{"formula": "atomic O on the N-terminated ε-TaN(10-11) surface", "case": "least tightly bound of 8 adsorbed O per cell (9.5 per nm²), on its energetically most favorable site, with the others kept on the surface", "xc": "rev-vdW-DF2", "remark": "the layer reconstructs the surface, and other reconstructions may be lower; metastable, as a structure with a displaced host atom lies lower", "smallest of the three oxygen vibration frequencies in the rigid-lattice approximation [cm⁻¹]": 296, "middle of the three vibrational frequencies of O (host atoms fixed) [cm⁻¹]": 493, "O local vibrational mode (LVM) frequency, highest of three, host frozen [cm⁻¹]": 634}
{"formula": "single O atom inserted into amorphous Zr41Si11N48", "case": "one structural model, energetically preferred site, distances to Zr: 2.13, 2.16, 2.18, 2.24 Å", "xc": "r2SCAN", "remark": "a most stable site has a host atom moved to another place, and a lower one may have been missed; a learned potential made the glass", "lowest of the three local vibrational mode (LVM) frequencies of O in the frozen host [cm⁻¹]": 381, "O vibrational frequency (host atoms fixed, middle of three modes) [cm⁻¹]": 440, "ν_max of the three O modes (host fixed) [cm⁻¹]": 510}
{"formula": "single O atom inserted into amorphous W2N", "case": "single model, ground-state site, W neighbours (2.08, 2.22, 2.30, 2.37, 2.46 Å)", "xc": "r2SCAN", "remark": "a most stable site has a host atom moved to another place, and a lower one may have been missed; a learned potential made the glass", "lowest of the three local vibrational mode (LVM) frequencies of O in the frozen host [cm⁻¹]": 231, "O vibrational frequency (host atoms fixed, middle of three modes) [cm⁻¹]": 370, "ν_max of the three O modes (host fixed) [cm⁻¹]": 489}
{"formula": "O/Ru(10-11) penetration TS", "case": "most weakly bound O adatom at a coverage of 10.6 atoms/nm² (7 per cell), the rest remaining adsorbed, between its most stable surface site and its most stable subsurface site within 2.15 Å of the surface", "xc": "rev-vdW-DF2", "frozen-host vibration frequency of the oxygen atom for the softer of its two modes transverse to the path [cm⁻¹]": 456, "ν⊥(O) (higher of two modes perpendicular to the path, fixed host) [cm⁻¹]": 533}
{"formula": "single O atom inserted into amorphous Ru80P20", "case": "one structural model, energetically preferred site, distances to Ru: 1.97, 2.01, 2.01, 2.04 Å", "xc": "r2SCAN", "remark": "a learned potential made the glass", "lowest of the three local vibrational mode (LVM) frequencies of O in the frozen host [cm⁻¹]": 471, "O vibrational frequency (host atoms fixed, middle of three modes) [cm⁻¹]": 520, "ν_max of the three O modes (host fixed) [cm⁻¹]": 588}
{"formula": "single O atom inserted into amorphous Ni50Zr50", "case": "one structural model, energetically preferred site, distances to Zr: 2.09, 2.13, 2.13, 2.14 Å", "xc": "r2SCAN", "remark": "a learned potential made the glass", "lowest of the three local vibrational mode (LVM) frequencies of O in the frozen host [cm⁻¹]": 367, "O vibrational frequency (host atoms fixed, middle of three modes) [cm⁻¹]": 408, "ν_max of the three O modes (host fixed) [cm⁻¹]": 459}